Simulation summary

Calculations on the point defect Zr(Ga) in InGaZnO₄ (P2/m) (Ga and Zn ordered in rows, charge +1, atom: Ga with 5 O at 1.87 to 2.43 Å, 3.2 Å from the defect) with r²SCAN ΔSCF (remark: such values missed their lab check, which had only other elements) yield a core-level Ga 2p binding-energy shift (relative to the perfect crystal) of 0.52 eV, an initial-state part of the Ga 2p shift (relative to the perfect crystal) of 0.53 eV and a final-state (screening) part of the Ga 2p shift (relative to the perfect crystal) of -0.01 eV.